Simulation summary

α-cristobalite SiO2(101) with 4.9 single silanols per nm², reaction Si-O-H* + Ti(OMe)4 → Si-O-Ti(OMe)3* + MeOH (next cycle's ligand exchange; following O-H* + SiCl4 → O-SiCl3* + HCl and then O-SiCl3* + H2O → O-SiCl2(OH)* + HCl and then O-SiCl2(OH)* + H2O → O-SiCl(OH)2* + HCl and then O-SiCl(OH)2* + H2O → O-Si(OH)3* + HCl; the grafted Si is bonded to one O of the surface), 1.63 nm² cell
functional: transition-state theory on r2SCAN+rVV10
remark: this method missed its lab check on barriers; the products lie above the transition state
log10 of the rate constant (s⁻¹) for reaction from the adsorbed state at 100 °C: 10.3
log10 of the rate constant (s⁻¹) for reaction from the adsorbed state at 200 °C: 10.9
log10 of the rate constant (s⁻¹) for reaction from the adsorbed state at 300 °C: 11.2
log10 of the rate constant (s⁻¹) for reaction from the adsorbed state at 400 °C: 11.5

the aqueous cleavage of the Si-H bond of SiH2(CH3)-H (a cluster model of hydrogen-rich SiC or SiCO) by water, 3 further explicit waters, in pure water, direct path with no adduct
functional: r2SCAN-D4/SMD//B3LYP-D4
remark: this method missed its lab check
maximum Gibbs energy rise from the reactants or any minimum to a later transition state at 25 °C: 118.4 kJ mol⁻¹
decadic logarithm of the Eyring–Polanyi rate per bond in s⁻¹ at 25 °C in neat water: -7.9

Cu (Fm-3m), randomly placed Hf atoms on Cu sites, 12.0 per 100 lattice sites, atoms at rest, averaged over directions
functional: PBEsol + Kubo-Greenwood
residual resistivity ρ$_0$: 106 μΩ-cm
residual resistivity per unit defect concentration: 8.8 μΩ cm per % of sites

baddeleyite-type HfO$_2$, lithium at an interstitial site next to a tin substitutional on hafnium, charge 0, spin 1/2, about C1 symmetry, nucleus: O with 2 Hf at 2.03 to 2.13 Å, 1 Sn at 2.14 Å and 1 Li at 2.22 Å, 2.14 Å from the atom with the most spin
functional: HSE06
remark: this charge is never the stable one
¹⁷O isotropic hyperfine coupling constant: -69.1 MHz
anisotropic ¹⁷O hyperfine coupling constant b (A∥ = a + 2b): -10.3 MHz
spin-up minus spin-down electron count in the atom's Voronoi cell: 0.067 electrons
local s-channel spin population (PAW-sphere projection): 0.008 electrons
local p-channel spin population (PAW-sphere projection): 0.050 electrons

SiH$_3$SiH$_2$SiH$_2$/Si-terminated CoSi$_2$(111) with an Co precoverage of 5.4 nm⁻², in-plane cell area 1.12 nm²
functional: rev-vdW-DF2
remark: an adsorbate has partly split
net adsorbate charge (Bader partitioning of the electron density): 0.29 e
change in work function due to adsorption: 0.31 eV
largest harmonic frequency of the adsorbed species: 2101 cm-1

the aqueous cleavage of the Si-H bond of Si(SiH3)F2-H (a cluster model of silicon) by water (helped by NH3), 3 further explicit waters, etchant at 1 mol/L, associative path
functional: ωB97M-V/SMD//B3LYP-D4
remark: this method missed its lab check
gas-phase ΔE$_{el}$ part of the activation Gibbs energy at 25 °C: 41.9 kJ mol⁻¹
continuum solvation component of the Gibbs free energy barrier at 25 °C: 39.7 kJ mol⁻¹
ZPE correction to the activation free energy at 25 °C: -18.6 kJ mol⁻¹
thermal enthalpy contribution to ΔG‡ at 25 °C: -0.6 kJ mol⁻¹
entropic barrier −TΔS‡ at 25 °C: 0.0 kJ mol⁻¹

ZnEt2 adsorbed on hydroxylated monoclinic ZrO2(001), with 7.5 bridging OH per nm², undissociated, 0.93 molecules/nm²
functional: ωB97M-V//r2SCAN+rVV10
remark: not checked against measurements
E$_{ads}$ (negative for stable adsorption): -1.20 eV

AlN (space group P63mc) doped with 1.3×10²¹ cm⁻³ Pb (2.78% of the Al sublattice), periodically repeated neutral dopants, lattice constants fixed at the undoped r2SCAN values, no SOC
functional: HSE06 on r2SCAN geometries
remark: not checked against measurements
calculated intrinsic band gap of the host material: 5.582 eV
calculated E$_g$ between filled and empty bands (doped supercell, sampled k-points): 1.121 eV

zincblende Zn$_{0.67}$Mg$_{0.33}$O with 8.33% In and 4.17% charge-compensating vacancies on the cation sublattice, fully relaxed, single Zn$_{26}$Mg$_{16}$In$_4$O$_{48}$ SQS
functional: r2SCAN
remark: not checked against measurements
unit-cell parameter a: 4.596 angstrom

gas-phase ligand-exchange reaction RhF$_6$ + BCl$_3$ → RhClF$_5$ + BCl$_2$F
functional: ωB97X-D3(BJ)
length of the newly formed Rh–Cl bond in the first product: 2.37 angstrom
Rh-Cl Mayer BO (bond formed, product 1): 0.64
first product's Hirshfeld charge on rhodium: 0.86 e
interatomic distance R(B-F) of the newly created bond in the second product: 1.32 angstrom
MBO(B–F) for the new bond in the second product: 1.27
Hirshfeld atomic charge of B in the second reaction product: 0.25 e

amorphous Si$_3$N$_4$ slab with 4.3 F/nm² and 4.3 NH/nm² on its surface, Al atom (bonded to 3 C, and to N of the surface) of intact adsorbed AlMe3, coverage = 0.86/nm2
functional: PBEsol ΔSCF on r2SCAN+rVV10 geometries
remark: its lab check passed, but had no case like this; one small patch, and a learned potential made the glass; the surface is metastable, as it has a lower form; its calibration, in a metal, may not carry over
binding energy E$_b$ of the aluminum 2p3/2 level with respect to the vacuum level of the surface without adsorbates (calibrated to one measured line): 76.68 eV

tetragonal NbAl$_3$ (I4/mmm), D0₂₂, equal triaxial tensile loading
functional: r2SCAN
elastic strain energy per atom at an average linear strain of 0.8%: 3.8 meV/atom
elastic strain energy per atom at an average linear strain of 2%: 22.9 meV/atom
elastic strain energy per atom at an average linear strain of 4%: 86.0 meV/atom
elastic strain energy per atom at an average linear strain of 6%: 182.1 meV/atom
elastic strain energy per atom at an average linear strain of 8%: 305.1 meV/atom
elastic strain energy per atom at an average linear strain of 10%: 449.5 meV/atom

theta-Al$_2$O$_3$, hydrogen at an interstitial site next to a magnesium substitutional on aluminum, charge 0, C1 symmetry, local vibrational mode: the highest of 2, mainly a stretch of O-H
functional: PBEsol at r2SCAN's lattice
remark: rough, as the stretch pulls hard on its neighbours
harmonic frequency: 2872 cm-1

Si diffusion along the coincidence-site-lattice interface between Mo(110) and Ta-terminated WC-structured TaN(0001), 15:14 surface unit cells, twist angle 0.4°, in-plane strain in TaN of 1.4% and -0.7%
functional: r2SCAN
remark: this method missed its lab check; an idealized interface; may depend on the cell's width
activation energy in the easiest direction minus the bulk value: -0.07 eV
minimum Q$_{gb}$ plus segregation energy, relative to lattice diffusion: -0.46 eV

reaction Hf(CH3)(Cp)* → Hf(CH3)* + (Cp)* on Si-terminated HfSi(210) (axes b < c < a)
functional: rev-vdW-DF2
remark: this method missed its lab check; the saddle has no imaginary mode on a rigid slab; the barrier may be too low, as DFT didn't follow the whole path; a much lower path may exist; DFT didn't follow the whole path
intrinsic activation energy of the surface step, from the adsorbed reactant: 2.23 eV

Si (001) (2×1 phase, H-capped elsewhere), band of the bend of SiH bonded to Ge and two Si (2 modes per cell) at the reacting site after the step Ge2H6(g) → Ge2H5* + H* (at the two atoms of one dimer (bare Si and bare Ge)), in-plane cell area of 2.4 nm²
functional: rev-vdW-DF2
remark: the product may have lower forms
harmonic vibrational frequency (intensity-weighted average): 598 cm-1